Simulation summary

With LDA, we obtain for a neutral platinum-on-iron antisite (PtFe) in Fe4 Hf1 Pt1 (F-43m) (24-atom cell, from the pure elements) (remark: doubtful: it includes the strain energy of another functional's geometry) an E_form of -0.94 eV. Calculations on Nb substituting for Ge in MnGaGe (P4/nmm) (1 in 8) with r²SCAN yield a DOS near EF (about ±0.4 eV) of 0.470 states/eV per atom, a spin polarization around the Fermi energy of -23.48 %, a total spin moment per cell of 24.3 μ_B and a largest local spin magnetic moment μ_spin of 3.510 μ_B. With PET-OMAD-S+D3(BJ) (machine-learned potential), we obtain for ordered HgSe0.6Te0.4 (Imm2) a cell volume per atom of 29.9 Å³ per atom. Calculations on Ca2Pd2Bi (P4/mbm) with GGA-PBEsol yield a lowest zone-center optical phonon frequency (negative if imaginary) of 38.28 cm^-1. Calculations on a neutral nickel monovacancy (VNi) (next to 3 P) in ordered LaNiAs0.5P0.5 (P-6m2) (24-atom cell) with GGA-PBEsol yield a mean outward displacement of first-shell atoms from the defect site of 0.090 Å and a largest atomic shift in the host crystal of 0.090 Å. With HSE, we obtain for substitutional selenium on the bromine site (SeBr) in As1 Br2 Cl1 Sr3 (P4/mmm) (1 in 8) (remark: doubtful: it includes the strain energy of another functional's geometry) a substitution energy E_sub of 1.94 eV. With HSE, we obtain for Pb2 Se1 Sr1 Te2 (C2/m) a theoretical density of 6.861 g/cc, a ⟨dNN⟩ of 3.194 Å, a unit-cell parameter a of 23.77 Å, a cell length b of 4.565 Å, a c-axis lattice parameter of 7.909 Å and an interaxial angle β in the conventional cell of 109.4 degrees. Calculations on Al7 As3 Sb4 (R3m) with HSE yield a calculated widest band gap in the vicinity of the Fermi level of 1.131 eV and a calculated highest occupied to lowest unoccupied eigenvalue gap of 1.131 eV. Calculations on a (10-10) film of barium oxide (about 8 Å thick, with Pb for the outermost Ba) with PBEsol+SOC yield an EA of 3.45 eV. Calculations on In1 La12 Y3 (P4/mmm) with r²SCAN yield a DOS near EF (about ±0.4 eV) of 1.391 states/eV per atom. Calculations on Fe1 Mg1 Sc2 (P4/mmm) with HSE yield a calculated band gap Eg of 0.00 eV. Calculations on a neutral Zr vacancy (site 3 of 3) in Zr3TiSeTe7 (P3m1) (36-atom cell, from the pure elements) with rVV10 yield an E_form of 4.49 eV. Calculations on a neutral Sr vacancy in Sr3NiPtO6 (R-3c) (44-atom cell, from the pure elements) with r2SCAN+rVV10 (remark: doubtful: it includes the strain energy of another functional's geometry) yield an E_form of 7.67 eV. Calculations on substitutional tin on the phosphorus site (SnP) (next to 1 La, 2 Sc and 3 Y) in La1 P4 Sc1 Y2 (P2/m) (1 in 16) with GGA-PBEsol yield a DOS near EF (about ±0.4 eV) of 0.256 states/eV per atom. Calculations on substitutional aluminum on the zinc site (AlZn) (next to 3 Au and 9 Zn) in Au1 Zn5 (P-62m) (20% Al) with HISS yield a DOS near EF (about ±0.4 eV) of 0.120 states/eV per atom. With r²SCAN, we obtain for Au4 Cu4 Ru1 (I4/mmm) a unit-cell parameter a of 8.612 Å, a c-axis lattice parameter of 3.558 Å, a theoretical density of 14.39 g/cc, a ⟨dNN⟩ of 2.637 Å and an average bond length from Au to its 12 closest atoms of 2.796 Å. Calculations on zinc selenide (11-20) (R3m) (6.0 Å film) with GGA-PBEsol yield an EA of 3.62 eV. As measured, ZnSe (F-43m) has an electron affinity of 4.09 eV (approximate value). With r²SCAN, we obtain for Ge1 Hg1 Rb2 Se4 (0 0 1) (I-42m) (6.9 Å film) an ionization potential (IP) of 5.72 eV. Calculations on the (0001) surface of D019 Ti3Sn (P63/mmc) (7.0 Å film) with GGA-PBEsol yield a work function φ of 4.30 eV. Calculations on the (010) surface of ScAgF4 (P21/c) (7.8 Å film) with HISS (remark: doubtful: it includes the strain energy of another functional's geometry) yield a surface energy per unit area of 0.54 J/m². Calculations on F6 K3 Sc1 (C2/m) with HSE yield an average nearest-neighbor distance for fluorine atoms of 2.022 Å. With LDA, we obtain for As3 La8 Se5 (R-3m) a DOS near EF (about ±0.4 eV) of 0.423 states/eV per atom. With HSE, we obtain for Al5 Co1 Nb1 (P4/mmm) a DOS near EF (about ±0.4 eV) of 0.368 states/eV per atom. Calculations on the (010) surface of HfTiN2 (Pmmn) (4.4 Å film) with WC (remark: doubtful: it includes the strain energy of another functional's geometry) yield a surface energy per unit area of 1.76 J/m². Calculations on a neutral cobalt monovacancy (VCo) in Al8 Co4 Sc1 (I4/mmm) (26-atom cell, from the pure elements) with r²SCAN yield an E_form of 1.58 eV. With EAM (force field), we obtain for ordered MgZr0.5Ti0.5 (P4mm) (remark: doubtful: it relaxed to a cell whose proportions differ from the given one's by over 8%) an elastic stiffness constant C44 of 41.73 GPa, a Poisson's ratio (Voigt–Reuss–Hill average) of 0.328, an aggregate compressional wave velocity VP of 5.426 km/s, a transverse elastic wave velocity in the polycrystal of 2.748 km/s and an elastic Debye temperature θD of 331.6 K. Calculations on the (010) surface of Nb3MoRu2 (Cmmm) (13.4 Å film) with r²SCAN yield a DOS near EF (about ±0.2 eV) of 0.725 states/eV per atom. With HSE, we obtain for the (100) surface of Hf3Al2 (P42/mnm) (15.0 Å film) a DOS near EF (about ±0.2 eV) of 0.739 states/eV per atom. With r²SCAN, we obtain for Mo1 Ti1 (0 0 1) (Pmmn) (8.9 Å film) a surface energy per unit area of 2.30 J/m². With r²SCAN, we obtain for a neutral cadmium interstitial (Cd_i) in ordered Cd0.875Hg0.125S0.75Te0.25 (P3m1) (48-atom cell) a calculated highest occupied to lowest unoccupied eigenvalue gap of 0.000 eV. With GGA-PBEsol, we obtain for ZnGeN2 (I-42d) a bulk elastic modulus of 182 GPa. Calculations on ordered Ag2HgSi0.5Ge0.5STe3 (Cm) with mBEEF (remark: doubtful: it includes the strain energy of another functional's geometry) yield a mixing energy relative to Ag2HgGeSTe3 and Ag2HgSiSTe3 in the Cm structure of 0.538 meV/atom.